First-principles data

According to r2SCAN+rVV10, from the optical spectrum, CuSeS in No. 198 has a plasma frequency ωp of the free electrons of 3.97 eV.

At the r2SCAN, from the optical spectrum level, alpha-ThSi2-type LaSi2 shows a plasma frequency ωp of the free electrons of 4.97 eV.

According to r2SCAN+rVV10, from the optical spectrum, CuMg2Se6 in No. 14 has a plasma frequency ωp of the free electrons of 1.94 eV.

At the r2SCAN, from the optical spectrum level, Mg2ZrIr in No. 225 shows a plasma frequency ωp of the free electrons of 4.42 eV.

At the r2SCAN+rVV10, from the optical spectrum level, ScZrN2 in R-3m shows a plasma frequency ωp of the free electrons of 6.59 eV.

At the r2SCAN, from the optical spectrum level, CaZr2N3 in No. 12 shows a plasma frequency ωp of the free electrons of 4.81 eV.

According to r2SCAN+rVV10, from the optical spectrum, Bi3Te2S2 in No. 12 has a plasma frequency ωp of the free electrons of 2.97 eV.

At the r2SCAN, from the optical spectrum level, Ba2SrC6F5 in No. 194 shows a plasma frequency ωp of the free electrons of 3.35 eV.

According to r2SCAN, from the optical spectrum, Zn3AlSe4 in P-43m has a plasma frequency ωp of the free electrons of 3.55 eV.

According to r2SCAN+rVV10, from the optical spectrum, LiMgTaO3 in No. 44 has a plasma frequency ωp of the free electrons of 3.35 eV.

According to r2SCAN+rVV10, from the optical spectrum, LiMgIrSn in No. 216 has a plasma frequency ωp of the free electrons of 6.71 eV.

According to PBEsol, from the optical spectrum, BaN4 in No. 139 (wavelength: 532, thickness: 10) has a plasma frequency ωp of the free electrons of 3.38 eV.